- interstitial H near the interface of SiO2 on the polar faces of 4H-SiC, 4.6 Å into the 4H-SiC from interface 1, the Si face, (0001), of 4H-SiC against SiO2, bonded to 1 C + 1 Si at charge +1, bonded to 3 Si at charge -1: DFT-HSE06 (remark: one site in one model; a metastable level; its depth differs with its charge; this method missed its lab check; includes rebonding) vertical level above valence band of 4H-SiC (charge -1 to 0) 0.43 eV, relaxation energy after the vertical transition (charge -1 to 0) 0.78 eV, mass-weighted displacement ΔQ between the charge states (0/-1) 5.1 amu^½ Å